First-principles data

## LuGaCO [R-3m, no. 166]
DFT-PBEsol results
hole mass (harmonic mean over directions): 0.289 m_e
shear modulus (Hill average): 104.3 GPa
Young's modulus (Hill average): 258.5 GPa
elastic constant C11: 333.6 GPa
elastic constant C12: 78.70 GPa

## L12 Ni3Ge, -3% equibiaxial strain in (111)
DFT-r2SCAN results
mean Fermi velocity: 1.624 10⁵ m/s
energy relative to the unstrained cell: 28.93 meV/atom
mean in-plane stress, positive in tension: -14.97 GPa

## ordered Ga0.5Al0.5P0.375As0.625 [Cm, no. 8], lattice parameters set to In4Al4P3As5 values
PBE0 results
theoretical smallest direct gap: 2.093 eV

## gadolinium copper oxide GdCuO2 [P63/mmc, no. 194], (0001)-plane biaxial strain: -3%, cell clamped out of plane
DFT-PBEsol results
net moment: 1.8 μB/atom